First-principles data

zinc-blende InN, ε<sub>biax</sub> = +0.8% in the (001) plane / r²SCAN / lowest Γ-point phonon frequency excluding acoustic modes (imaginary reported as negative): 448.3 cm-1